Calculated properties

Calculations on Mg₂NbRh₃ (P4/mmm) with r2SCAN yield an absorption cross section per particle volume (C_abs/V) for a small sphere immersed in water, 400 to 700 nm of 14 μm²/μm³ and an absorption cross section per particle volume (C_abs/V) for a small sphere immersed in water, 700 to 1350 nm of 4.6 μm²/μm³. With r2SCAN, we obtain for YScAl₄ (F4̄3m) an EFG tensor eigenvalue Vzz for Y of 0.00 ×10²¹ V/m², an EFG tensor eigenvalue Vzz for Sc of 0.00 ×10²¹ V/m², an EFG tensor eigenvalue Vzz for Al of 0.87 ×10²¹ V/m², an asymmetry parameter η of the Al EFG tensor of 0.00, a modulus of the aluminum nuclear quadrupole coupling e²Qq/h of 3.07 MHz and a highest Al NQR frequency of 0.922 MHz. Calculations on La₄N₂Te₂Se (C2/m) with r2SCAN+rVV10 shifted to the HSE06 gap yield a static index of refraction (electronic only) of 2.75, an optical permittivity ε_opt of 7.57, a refractive index n (λ = 589 nm) of 2.88, a birefringence Δn at long wavelengths of 0.082, a birefringence at 589 nm of 0.564 and a lowest photon energy with direct absorption coefficient α_dir ≥ 1 μm⁻¹ of 1.62 eV. With r2SCAN+rVV10, we obtain for CmOI (P4/nmm) an electron effective mass for density of states calculations of 2.5 mₑ, an effective DOS Nc (T = 300 K) of 1e+20 cm⁻³, a separation between the lowest conduction band and the next one of the same spin of 0.22 eV, an effective mass (holes) of 1.1 mₑ, a hole DOS mass mdh of 6.4 mₑ and an effective density of states at the valence band edge at 300 K of 4.1e+20 cm⁻³. With r2SCAN+rVV10, we obtain for Y₄SbTe₃ (Pm3̄m) an absorption cross section per particle volume (C_abs/V) for a small sphere immersed in water, 400 to 700 nm of 16 μm²/μm³ and an absorption cross section per particle volume (C_abs/V) for a small sphere immersed in water, 700 to 1350 nm of 24 μm²/μm³. With HSE06, we obtain for U3O8(OH)2 (P-1) a theoretical bandgap of 4.0 eV. With r2SCAN, we obtain for Cd2PtPuO6 (C2/m) a ΔEf of -1.7 eV atom⁻¹. With r2SCAN, we obtain for BaLaMgNbO₆ (F4̄3m) an electron effective mass for density of states calculations of 5.9 mₑ, an effective DOS Nc (T = 300 K) of 3.6e+20 cm⁻³, a splitting between the lowest and second-lowest conduction bands of 0.21 eV, an effective mass (holes) of 2.1 mₑ, a hole DOS mass mdh of 7.4 mₑ and an effective density of states at the valence band edge at 300 K of 5e+20 cm⁻³. With r2SCAN+U, we obtain for Mn3AsO8 (P63mc) an occupation n_2p per O atom of 4.9 and a normalized first moment of the occupied O 2p projected density of states about EF of -4.59 eV. With r2SCAN, we obtain for BaNi₂Sb₂ (I4/mmm) a nearest-neighbour bond length d(Ni–Sb) of 2.53 Å and a nearest-neighbour bond length d(Ba–Sb) of 3.60 Å. With r2SCAN, we obtain for Rb₂MgPu₃O₁₂ (R3̄m) a conduction-band effective mass of 25.00 mₑ. Calculations on LaFeNiSi2 (I-4m2) with r2SCAN yield a magnetization M of 0.0 μB/atom.